We ran r2SCAN on BaLa2GeN4 [Cmcm] and found that its hole eff. mass (a direction) is 1.4 m₀, its hole mass parallel to the c-axis is 8.5 m₀ and its hole mass along the b-axis is 10 m₀.